- gas-phase reaction RhH(PF3)4 → Rh(PF3)4 + H: r2SCAN-D4//PBE0-D3(BJ) (remark: not checked against measurements) ΔH_diss(298 K) of the bond 309.1 kJ mol⁻¹
- reaction Ru(acac)3(g) + 3/2 SiH(CH3)3(g) → Ru(s) + 3/2 SiH3OC(CH3)(CHC(CH3)(O))(g) + 21/4 C2H4(g) + 3/2 CO2(g), acac: acetylacetonate: ωB97M(2) with measured sublimation enthalpies (remark: the same calculation in ωB97M-V missed its lab check) ΔH_rxn(298 K) 4.53 eV
- a-InGaZnO4 obtained at a quenching rate of 270 K ps⁻¹, O atom (bonded to 1 Ga and 2 Zn; 3.32 Å from the defect) at interstitial H (charge -1; as H on metal; nearest metals Zn at 1.6 Å, Zn at 1.8 Å, In at 2.7 Å, Zn at 3.2 Å and Zn at 3.6 Å): r2SCAN meta-GGA (remark: not checked against measurements; a learned potential made the glass; the structure isn't a minimum in HSE06; usually not the lowest form at this charge; without the cell's charged background, about 0.2 eV higher per unit of positive charge; with the core hole its sign may differ) initial-state O 1s core-level binding energy shift relative to the O average in the defect-free film -0.51 eV, O 1s binding energy shift in the initial-state approximation, relative to the same atom without the defect 0.01 eV
- on Rh(111), the step Rh(cyclo-C(CHCH3)CHCHCHCH)(a) → Rh(a) + cyclo-C(CHCH3)CHCHCHCH(a): r2SCAN+rVV10//rev-vdW-DF2 (remark: the same calculation in rev-vdW-DF2 missed its lab check; the slab's lower magnetic state isn't used) reaction barrier measured from the adsorbed reactant 0.34 eV
- clean Si-Co-Si trilayer-terminated CoSi2(111), Co atom (in C2CoNO3; bonded to N and 2 C, and to Si and Co of the surface) of reacted Co(CO)3(NO) (split into C2CoNO3 (on Co and Si) and CO (on Co)), coverage = 0.91/nm2: r2SCAN ΔSCF on r2SCAN+rVV10 geometries (remark: not checked against measurements; other products may be lower; less sure for a transition metal in a compound) ΔBE(Co 2p3/2) vs. Co bonded to N and 3 C in Co(CO)3(NO)(g) (adsorbate-free surface work function added) -2.52 eV, initial-state part of the Co 2p3/2 shift (relative to Co bonded to N and 3 C in gaseous Co(CO)3(NO), after adding the adsorbate-free surface's work function) 0.22 eV, final-state (screening) part of the Co 2p3/2 shift (relative to Co bonded to N and 3 C in gaseous Co(CO)3(NO), after adding the adsorbate-free surface's work function) -2.74 eV
- hydroxylated α-cristobalite SiO2(101) (single silanols, 4.9 OH/nm²), Hf atom (in C6H20HfN3O3Sn; bonded to 2 O and 3 N) of the adsorbed product of the step Sn-O-H* + Hf(NMe2)4 → Sn-O-Hf(NMe2)3* + HNMe2 (earlier: SnCl4 binds at O-H and loses Cl as HCl, then H2O replaces the grafted group's Cl with OH, releasing HCl (three times)), coverage = 0.61/nm2: HSE06 ΔSCF on r2SCAN+rVV10 geometries (remark: not checked against measurements; the product may have lower forms; less sure for a transition metal in a compound) Hf 4f7/2 core-level shift referenced to Hf bound to 4 N in gaseous TDMAH 1.40 eV
- clean (111) surface of copper, C atom (in CH3In; bonded to 3 H and In) of reacted InMe3 (split into CH3In (on Cu) and 2 × CH3 (on Cu)), coverage = 1.14/nm2: r2SCAN ΔSCF on r2SCAN+rVV10 geometries (remark: not checked against measurements; other products may be lower) initial-state part of the C 1s shift (relative to C bonded to 3 H and In in gaseous InMe3, after adding the adsorbate-free surface's work function) 1.49 eV
- monoclinic HfO2 (space group P21/c), In on Hf's site next to a vacancy of O, charge +2, spin 1/2, on the O site with 3 Hf at a mean 2.08 Å, about C1 symmetry, nucleus: Hf with 7 O at 2.04 to 2.26 Å, 4.56 Å from the atom with the most spin: PBEsol on HSE06 geometries integrated spin magnetization in the atom's Voronoi volume 0.002 electrons
- bare molybdenum(110), reaction Ru(tmm)(CO)3 → Ru(tmm)(CO)2* + CO* (Ru(tmm)(CO)3 = tricarbonyl(trimethylenemethane)ruthenium) at a full inhibitor layer of bis(dimethylamino)dimethylsilane (bound by SiMe2(NMe2)2 → SiC6H17N2* + ½ H2; 2.0 per nm²), slab cell with a surface area of 1.54 nm²: optB88-vdW//r2SCAN+rVV10 (remark: not checked against measurements; the inhibitors move aside, over an unknown barrier) ΔE_rxn (separated reactants → adsorbed products) -2.27 eV
- gaseous InMe(Me-amd), name: (N,N'-dimethylacetamidinato)(methyl)indium: ωB97M-V//ωB97X-D3(BJ) In 5p character of the excess-electron orbital in the relaxed anion 34 %, In 5s character of the excess-electron orbital in the relaxed anion 34 %, C 2p character of the excess-electron orbital in the relaxed anion 19 %, excess-electron orbital RMS radius (optimised anion) 2.2 Å
- amorphous oxide with a metal composition of In:Ga:Zn = 1:4:1, In atom (neighbours O at 2.05, 2.10, 2.13, 2.18 and 2.18 Å; nearest metal Zn at 3.05 Å; 4.47 Å from the defect) at an O vacancy (charge +1; the missing O was bonded to 1 In and 2 Ga; nearest metals In at 1.4 Å, Ga at 1.8 Å, Ga at 3.2 Å, Ga at 3.3 Å and Ga at 3.4 Å): HSE06 on r2SCAN geometries (remark: not checked against measurements; a learned potential made the glass; this method's Ga and In couplings were 30 to 70% too small in two measured radicals; the isotropic part lacks core polarization; this form is never the stable one in HSE06) ¹¹⁵In isotropic hyperfine coupling constant 30.4 MHz, principal value of A(¹¹⁵In) with the smallest magnitude 27.9 MHz, second-strongest principal hyperfine coupling to the indium-115 nucleus 28.2 MHz, A_max(¹¹⁵In) (hyperfine principal value of largest magnitude) 35.0 MHz
- isolated neutral Na–Hf atom pair, lowest-energy state found, classical scattering from the repulsive branch, as a function of c.m. collision energy: scalar-relativistic LDA (remark: not checked against measurements) σMT(E = 100 eV) 3.53 Å², σMT(E = 300 eV) 2.05 Å², σMT(E = 1000 eV) 1.07 Å², σMT(E = 3000 eV) 0.534 Å²
- gas-phase dissociative ionization e⁻ + MoCl(NMe2) → Mo(NMe2)⁺ + Cl + 2 e⁻: PBE0-D3(BJ)//ωB97X-D3(BJ) (remark: not checked against measurements) 0 K thermochemical threshold energy 10.65 eV
- SiH3(NMe2) adsorbed on bare TiN(111), ending in Ti, coverage 1.08 per nm², reacted: split into SiC2H6N (on Ti) and 3 × H (on Ti), 2 Si-H and 1 C-H bonds opened: rev-vdW-DF2 (remark: the same calculation in r2SCAN+rVV10 missed its lab check; other products may be lower) reactive adsorption energy relative to the gas-phase molecule (negative = exothermic) -6.42 eV
- gallium zinc oxide (amorphous, 2 Ga per 1 Zn), Ga atom (neighbours O at 1.82, 1.87, 1.92 and 1.96 Å; nearest metal Ga at 3.03 Å; 2.44 Å from the defect) at an O vacancy (charge +2; the missing O was bonded to 3 Ga; nearest metals Ga at 2.0 Å, Ga at 2.2 Å, Ga at 2.4 Å, Zn at 3.1 Å and Ga at 3.1 Å): r2SCAN meta-GGA (remark: such values missed their lab check; a learned potential made the glass) nuclear quadrupole coupling constant C_Q of ⁷¹Ga 43.7 MHz, EFG asymmetry parameter η 0.22
- polar orthorhombic Hf0.5Zr0.5O2 (space group 29) with cation-site Sc at 6.25% and compensating O vacancies on 1.56% of the O sublattice, (111)-oriented film, ε = +3% (biaxial), one Hf15Zr15Sc2O63 special quasirandom structure, monodomain, x1 along the long cell axis, x3 along P referenced to fluorite: DFT (PBEsol) (remark: not checked against measurements) d33,f along the film normal 3.45 pm/V